Task: estimate the HSE06 hybrid DFT result for monoclinic Ag₂PbO₂ (silver plumbite) (C2/c).
Answer: calculated minimum direct band gap 2.83 eV, calculated energy gap including spin-orbit interaction 2.39 eV, density 8.22 g/cm³ and energy relative to competing phases -16 meV per atom

Task: estimate the HSE06 hybrid DFT result for tetragonal GaBF₄ (I4̄2m).
Answer: calculated minimum direct band gap 6.23 eV and calculated energy gap including spin-orbit interaction 6.05 eV

Task: estimate the HSE06 hybrid DFT result for rhombohedral BiGeTe₃ (R3̄).
Answer: calculated minimum direct band gap 0.57 eV

Task: estimate the HSE06 hybrid DFT result for hexagonal CoCN₂ (cobalt carbodiimide) (P6₃/mmc).
Answer: calculated minimum direct band gap 3.20 eV

Task: estimate the HSE06 hybrid DFT result for chalcopyrite CdGeP2 (I-42d).
Answer: calculated minimum direct band gap 1.74 eV and calculated energy gap including spin-orbit interaction 1.74 eV
Measurements on it find a band gap of 1.8 eV (chalcopyrite, 298 K) and a band gap of 1.8 eV.

Task: estimate the HSE06 hybrid DFT result for triclinic Ga₂GeO₅ (P1̄).
Answer: calculated minimum direct band gap 4.70 eV and calculated energy gap including spin-orbit interaction 4.61 eV

Task: estimate the r2SCAN meta-GGA result for monoclinic BaY₄Si₅O₁₇ (P2₁/m).
Answer: calculated minimum direct band gap 5.59 eV

Task: estimate the r2SCAN+rVV10 result for CuAu-ordered In₀.₅Ga₀.₅Sb (P4̄m2).
Answer: calculated minimum direct band gap 0.09 eV and calculated energy gap including spin-orbit interaction 0.00 eV
In the lab, In0.5Ga0.5Sb (alloy, F-43m) shows a band gap of 0.43 eV and a band gap of 0.34 eV.